aqueous [Ba(OH)(H2O)7]⁺, dodecahedral, singlet
functional: ωB97M-V/SMD//B3LYP-D4 with no outer waters
q_IAO(Ba): 1.84 e
average IAO charge per water ligand: 0.00 e
intrinsic atomic orbital (IAO) charge of the hydroxo ligand: -0.82 e
maximum hydrogen IAO charge: 0.423 e